{"formula": "Fe₂CoAlC", "sg": "No. 123", "xc": "DFT-LDA", "remark": "doubtful", "bulk modulus [GPa]": 271}
{"formula": "Sc₂Pt₂Ge₃", "sg": "No. 63", "xc": "PET-OMat-S (machine-learned potential)", "bulk modulus [GPa]": 118}
{"formula": "Ba₂CoAgN", "sg": "No. 123", "xc": "HSE06 hybrid DFT", "bulk modulus [GPa]": 59}
{"formula": "Ca2BiI", "sg": "Imma", "xc": "MACE-MPA-0 (machine-learned potential)", "bulk modulus [GPa]": 31}
{"formula": "Pd₇Pb", "sg": "No. 225", "case": "on the lattice of Ag7Pb", "xc": "DFT-LDA", "bulk modulus [GPa]": 88}
{"formula": "PbFe₂Cl₆", "sg": "No. 162", "xc": "MACE-MPA-0 (machine-learned potential)", "bulk modulus [GPa]": 36}
{"formula": "Co₇Au", "sg": "No. 225", "xc": "EAM (force field)", "remark": "doubtful: the cell is unstable against strain in DFT", "bulk modulus [GPa]": 173}
{"formula": "Nb2RuIrO8", "sg": "Imm2", "xc": "MACE-MPA-0 (machine-learned potential)", "bulk modulus [GPa]": 237}
{"formula": "Ni2InCuSn4", "sg": "P-3m1", "case": "on the lattice of Ni2PdCuSn4", "xc": "SevenNet-l3i5 (machine-learned potential)", "bulk modulus [GPa]": 118}
{"formula": "BaAg₂MnS₄", "sg": "No. 23", "xc": "SevenNet-0 (machine-learned potential)", "remark": "doubtful: it relaxed to a cell whose proportions differ from the given one's by over 8%", "bulk modulus [GPa]": 35}
{"formula": "L12 TiAl₃", "xc": "HSE06 hybrid DFT", "bulk modulus [GPa]": 115, "experimental value": "TiAl3 (tI8, I4/mmm): bulk modulus = 105.6 GPa (polycrystal, average of single-crystal constants)"}
{"formula": "Ir₂Si", "sg": "No. 139", "case": "on the lattice of Pt2Si", "xc": "MACE-MPA-0 (machine-learned potential)", "remark": "doubtful", "bulk modulus [GPa]": 202}